PuIr₃B₂ (space group P6/mmm), biaxially strained by +2.4% in the (0001) plane, cell otherwise fixed by DFT (PBEsol) => average nearest-neighbor distance ⟨dNN⟩ 2.317 Å, shortest B nearest-neighbour distance 2.202 Å, first-shell B bond distance (max.) 2.202 Å
KCrF₂Cl₂ (space group P4/mmm), constrained to the KTiF₂Cl₂ lattice by r2SCAN meta-GGA => average nearest-neighbor distance ⟨dNN⟩ 2.313 Å, mean distance d_avg of the 4 nearest atoms from the Cr site 1.959 Å
SbAlCl₆ (space group C2/m), biaxially strained by +1% in the (010) plane, cell otherwise fixed by HSE06+D3 => average nearest-neighbor distance ⟨dNN⟩ 2.206 Å, shortest Sb nearest-neighbour distance 2.316 Å, first-shell Sb bond distance (max.) 2.316 Å
Ti2HfMoC4 (space group C2/m), on the lattice of Ti2VMoC4 by r2SCAN meta-GGA => average nearest-neighbor distance ⟨dNN⟩ 2.119 Å, mean distance d_avg of the 6 nearest atoms from the Hf site 2.189 Å